VPd4Cu [Pmmm] was studied in r²SCAN, where its electrons per atom (filled shells, V 3d) equals 3.7, its band centre from the Fermi level (filled shells, V 3d) equals -1.89 eV, its electrons per atom (filled shells, Pd 4d) equals 9.3, its band centre from the Fermi level (filled shells, Pd 4d) equals -2.98 eV, its electrons per atom (filled shells, Cu 3d) equals 9.8 and its band centre from the Fermi level (filled shells, Cu 3d) equals -2.25 eV. Within r²SCAN, TaMn3Ni12 [P4/mmm] is found to have a plasma frequency of 3.19 eV, a rms Fermi velocity of 2.83 ×10⁵ m/s, a resistivity times mean free path of 16.5 ×10⁻¹⁶ Ω m², a lowest plasma frequency of 2.62 eV, a highest plasma frequency of 3.45 eV and a resistivity times mean free path along best axis of 14.5 ×10⁻¹⁶ Ω m². Han purple (BaCuSi2O6) [I4/mmm] was studied in r²SCAN, where its quadrupole coupling size (Cu) equals 14.5 MHz, its highest NQR line (Cu) equals 7.26 MHz, its field gradient Vzz (Si) equals -3.14 ×10²¹ V/m² and its field gradient's asymmetry (Si) equals 0.65. Within r²SCAN, Ba2In2Sn [C2/m] is found to have a mean Bader basin volume (Ba) of 32.6 Å³, a mean Bader basin volume (In) of 41.2 Å³ and a mean Bader basin volume (Sn) of 41.7 Å³. Rb2Ta3MoO12 [R-3m] was studied in r²SCAN, where its theoretical whole band gap of the insulating spin equals 3.08 eV. Within r²SCAN, PtSnO4 [P2/m] is found to have an elastic constant (C46) of -17.7 GPa. Co2SbTe3 [Pm] was studied in r²SCAN, where its magnetisation equals 0.091 T and its spin polarisation at Fermi level equals 91 %. Within r²SCAN+rVV10, C4H4CuIN2S [P-1] is found to have a nearest neighbours (N–H) of 1.02 Å, a nearest neighbours (C–H) of 1.08 Å, a nearest neighbours (C–N) of 1.33 Å, a nearest neighbours (C–S) of 1.68 Å, a nearest neighbours (Cu–N) of 2.01 Å and a nearest neighbours (H–I) of 2.63 Å. CsIF6 [R-3] was studied in r²SCAN + spin-orbit coupling, where its valence spin splitting equals 0.00 meV, its valence spin splitting coefficient α equals 0.00 eV Å, its conduction spin splitting equals 0.00 meV and its conduction spin splitting coefficient α equals 0.00 eV Å. Sr2CuTaO6 [C2/m] was studied in r²SCAN, where its volume equals 12.8 Å³ per atom. LaPrH2Cl4 [P-6m2] was studied in r²SCAN+rVV10, where its formation energy equals -2.13 eV per atom. La3BiTe6 [Cmc21] was studied in r²SCAN+rVV10 shifted to the HSE06 gap, where its refractive index at 589 nm (along a) equals 3.82, its refractive index at 589 nm (along b) equals 3.53 and its refractive index at 589 nm (along c) equals 4.03. Within r²SCAN+rVV10, Rb3PrTm2Te6 [C2/m] is found to have an electron density of states mass of 1.4 m_e, an effective density of conduction states at 300 K of 4e+19 per cm³, a distance to the next conduction band of 0.18 eV, a hole mass of 0.54 m_e, a hole density of states mass of 1.0 m_e and an effective density of valence states at 300 K of 2.5e+19 per cm³. Pd9PtIn2 [P4/mmm] was studied in r²SCAN, where its resistivity times mean free path along worst axis equals 17.2 ×10⁻¹⁶ Ω m². Ca2FeRhSn4 [Amm2] was studied in r²SCAN, where its theoretical band gap with spin-orbit coupling equals 0.00 eV. Within r²SCAN, LaPt4Cu [P-6m2] is found to have a theoretical band gap with spin-orbit coupling of 0.00 eV.